Computed values

formula & case & theory & remark & ΔE$_{b}$ (positive if bound) with respect to H_i 7.0 Å deep in the 4H-SiC, E$_{F}$ = E$_{CBM}$(4H-SiC) [eV] \\
\hline
substitutional B on the C site with added H near the SiO$_{2}$/4H-SiC{0001} interface & 3.8 Å deep in 4H-SiC, interface 1, Si-face (0001) 4H-SiC/SiO$_{2}$ & HSE06 & one site in one model; the passivant doesn't stay bonded at the defect; not checked against measurements & -0.43 \\